DFT results

We ran r2SCAN+rVV10 on (ethylcyclopentadienyl)(pyrrolyl)ruthenium adsorbed on a full inhibitor layer of bis(dimethylamino)dimethylsilane (bound by SiMe2(NMe2)2 → SiC4H12N* + C2H6N*; 1.1 per nm²) on clean (100)-oriented TiN surface (simulation cell cross-section 1.78 nm²) (remark: not checked against measurements; its electronic state is in doubt) and found that its ΔE_ads for the molecularly adsorbed state (negative = stable) is -0.71 eV.